{"compound": "low-density a-InGaZnO4 (ρ = 4.75 g/cm³)", "system": "Ga atom (bonded to 4 O; 3.52 Å from the defect) at interstitial H (charge -1; as H on metal; nearest metals In at 1.9 Å, Zn at 1.9 Å, In at 2.3 Å, Ga at 3.1 Å and In at 3.3 Å)", "method": "HSE06 on r²SCAN geometries", "remark": "such values missed their lab check; a learned potential made the glass; usually not the lowest form at this charge; includes a lasting rearrangement of the glass", "⁷¹Ga quadrupolar coupling constant C_Q [MHz]": 8.9}